tetragonal Ga₂CoIr₂FeHf₂ (P4̄m2, tetragonal), neutral gallium-on-iron antisite defect (GaFe), 32-atom supercell, elemental reference states
functional: PBEsol
remark: doubtful
defect formation enthalpy ΔHf: 0.93 eV

tetragonal Ca₈As₅S (I4̄, tetragonal), neutral arsenic-site vacancy (VAs) (site 1 of 2), 28-atom supercell, elemental reference states
functional: SOGGA
remark: doubtful: it includes the strain energy of another functional's geometry
defect formation enthalpy ΔHf: 1.33 eV

orthorhombic FeNa₂Se₂ (Ibam, orthorhombic), neutral selenium-site vacancy (VSe), 30-atom supercell, elemental reference states
functional: HSE06
remark: not the ground state; doubtful: the cells may differ in a second way, such as a distortion that only some of them made, so their differences needn't come from the stated change
defect formation enthalpy ΔHf: 2.92 eV

monoclinic TeSe₂ (C2, monoclinic), neutral lithium in an interstitial position (Liᵢ), 24-atom supercell, Te-rich conditions
functional: PET-OMat-S+D3(BJ) (machine-learned potential)
defect formation enthalpy ΔHf: -1.00 eV

Pb4Sn4S7Se (Pm), neutral S vacancy (site 7 of 7), 32-atom cell, from the pure elements
functional: AM05
remark: doubtful: it includes the strain energy of another functional's geometry
defect formation enthalpy ΔHf: 2.02 eV

HfNbMnCo (F-43m), neutral Mn-on-Co antisite, 32-atom cell, from the pure elements
functional: PBEsol
defect formation enthalpy ΔHf: -0.05 eV

monoclinic Sn₂TaZrSe₈ (P2/m, monoclinic), neutral tin-site vacancy (VSn), 36-atom supercell, elemental reference states
functional: rVV10
remark: doubtful: the cell, or its vacuum, may be too small for this result
defect formation enthalpy ΔHf: 2.24 eV

rhombohedral CoV₃Hf₂ (R3̄m, rhombohedral), neutral nitrogen in an interstitial position (Nᵢ), 24-atom supercell, elemental reference states
functional: BEEF-vdW
remark: doubtful: it includes the strain energy of another functional's geometry
defect formation enthalpy ΔHf: -0.71 eV

monoclinic GaInScN₃ (C2/m, monoclinic), neutral scandium-site vacancy (VSc), 24-atom supercell, elemental reference states
functional: MACE-MPA-0 (machine-learned potential)
defect formation enthalpy ΔHf: 6.03 eV

tetragonal Cu₃TiS₄ (I4̄2m, tetragonal), neutral sulfur-site vacancy (VS), 32-atom supercell, elemental reference states
functional: HSE06
remark: doubtful: it includes the strain energy of another functional's geometry
defect formation enthalpy ΔHf: 0.97 eV

rhombohedral AuK₃Se₂ (R3̄c, rhombohedral), neutral interstitial selenium (Seᵢ), 24-atom supercell, elemental reference states
functional: r2SCAN+D4
remark: doubtful: it includes the strain energy of another functional's geometry
defect formation enthalpy ΔHf: 0.37 eV

monoclinic PdTa₂Se₆ (C2/m, monoclinic), neutral palladium-site vacancy (VPd), 45-atom supercell, elemental reference states
functional: MACE-MPA-0 (machine-learned potential)
remark: doubtful: it includes the strain energy of another functional's geometry
defect formation enthalpy ΔHf: 1.71 eV

Ta2InSe2S2 (Cm), neutral Se vacancy, 35-atom cell, from the pure elements
functional: r2SCAN
defect formation enthalpy ΔHf: 3.40 eV

tetragonal CdMgO₂ (I4̄2d, tetragonal), neutral oxygen-site vacancy (VO), 32-atom supercell, elemental reference states
functional: AM05
remark: doubtful: it includes the strain energy of another functional's geometry
defect formation enthalpy ΔHf: 3.91 eV

tetragonal Cu₂CaSr₂ (P4/mbm, tetragonal), neutral copper-site vacancy (VCu), 30-atom supercell, elemental reference states
functional: PBEsol
defect formation enthalpy ΔHf: 0.28 eV

monoclinic Ga₂Sc₅YN₈ (Cm, monoclinic), neutral nitrogen-site vacancy (VN) (site 8 of 8), 48-atom supercell, elemental reference states
functional: LDA
remark: doubtful: it includes the strain energy of another functional's geometry
defect formation enthalpy ΔHf: 4.30 eV

trigonal cobalt(II) selenide (CoSe) (P3̄m1, trigonal), neutral selenium-site vacancy (VSe), 36-atom supercell, Co-rich conditions
functional: r2SCAN+rVV10
remark: doubtful: the cells may be in different spin or electronic states, so their differences needn't come from the stated change
defect formation enthalpy ΔHf: 1.48 eV

cubic In₂Ag (Fm3̄m, cubic), neutral silver-site vacancy (VAg), 24-atom supercell, Ag-rich conditions
functional: r2SCAN+rVV10
defect formation enthalpy ΔHf: 0.50 eV

orthorhombic Mg₂CaS₃ (Immm, orthorhombic), neutral calcium-site vacancy (VCa), 30-atom supercell, elemental reference states
functional: LDA
remark: doubtful: it includes the strain energy of another functional's geometry
defect formation enthalpy ΔHf: 7.52 eV

rhombohedral Cu₅Mo (R3̄c, rhombohedral), neutral copper-site vacancy (VCu) (next to 9 Cu and 3 Mo), 36-atom supercell, Cu-rich conditions
functional: HSE06
remark: doubtful: it includes the strain energy of another functional's geometry
defect formation enthalpy ΔHf: 1.50 eV

Sc2RhZn (Fm-3m), neutral Rh vacancy, 32-atom cell, from the pure elements
functional: optB88-vdW
defect formation enthalpy ΔHf: 2.78 eV

NaPd3Si2 (Imm2), neutral Si vacancy (site 1 of 2), 36-atom cell, from the pure elements
functional: r2SCAN+SOC
remark: doubtful: it includes the strain energy of another functional's geometry
defect formation enthalpy ΔHf: 1.95 eV

VMoWSe₆, neutral selenium-site vacancy (v_Se) (next to 1 V and 2 W) in a sheet, 27-atom supercell, elemental reference states
functional: PBEsol
defect formation enthalpy ΔHf: 2.88 eV

hexagonal molybdenum mononitride (MoN) (P6₃/mmc, hexagonal), neutral molybdenum-site vacancy (VMo) (site 2 of 2), 32-atom supercell, N-rich conditions
functional: PBEsol
defect formation enthalpy ΔHf: -0.85 eV